Simulation summary

compound & symmetry & functional & result \\
\hline
NiPtS2Br2 & P-3m1 & r2SCAN+rVV10 & crystallographic density Dx 6.24 g/cm^3; formation energy with respect to competing phases 10 meV per atom; cohesive energy 3.92 eV atom⁻¹ \\
Li3UF6 & P21/m & r2SCAN+U & crystallographic density Dx 5.87 g/cm^3; formation energy with respect to competing phases 51 meV per atom \\
langbeinite-type Cs2Mg2W3O12 & - & r2SCAN+U & crystallographic density Dx 5.40 g/cm^3; formation energy with respect to competing phases 5 meV per atom \\
Ba2AuP & Fm-3m & r2SCAN+rVV10 & crystallographic density Dx 6.97 g/cm^3; formation energy with respect to competing phases 31 meV per atom; cohesive energy 4.00 eV atom⁻¹ \\
Ruddlesden–Popper Sr3Ru2O7 & Ccce & DFT-r2SCAN & crystallographic density Dx 6.09 g/cm^3; formation energy with respect to competing phases -1 meV per atom; cohesive energy 5.39 eV atom⁻¹; DOS(EF) 0.24 per eV per atom \\
HgScTe & P4/nmm & DFT-r2SCAN & crystallographic density Dx 8.34 g/cm^3; formation energy with respect to competing phases 143 meV per atom; cohesive energy 3.05 eV atom⁻¹; DOS(EF) 0.82 per eV per atom \\
NiPd(BO3)2 & R-3 & r2SCAN+U & crystallographic density Dx 5.22 g/cm^3; formation energy with respect to competing phases -20 meV per atom \\
YbMgB24C4 & Imm2 & DFT-r2SCAN & crystallographic density Dx 3.78 g/cm^3; cohesive energy 6.33 eV atom⁻¹ \\